| compound | symmetry | system | theory | remark | result |
|---|---|---|---|---|---|
| BaNiF4 | Cmc21 | (010) surface, 7.2 Å film | r2SCAN | - | VBM depth below vacuum 6.65 eV |
| Pt4NiAg | P4/mmm | - | r2SCAN | doubtful: it includes the strain energy of another functional's geometry | heat of formation -0.06 eV per atom |